DFT results

diffusion of the pair of substitutional S and a vacancy on Ni sites along the (011) twin boundary in MnP-type NiSi
functional: DFT-PBEsol
remark: not checked against measurements
E_seg relative to the same defect in bulk NiSi (negative = bound): -0.70 eV